DFT results

NbRu2Al(110) surface [#123], 6.5 Å slab | r2SCAN+rVV10 (remark: doubtful: it includes the strain energy of another functional's geometry) | specific surface energy 2.8 J m-2